Task: estimate the MACE-MPA-0 (machine-learned potential) result for orthorhombic Bi1 Sb1 Se3 in Pnma.
Answer: mean atomic volume 30.2 A^3/atom

Task: estimate the MACE-MPA-0+D3(BJ) (machine-learned potential) result for trigonal In4 S1 Se3 in P3m1.
Answer: mean atomic volume 29.5 A^3/atom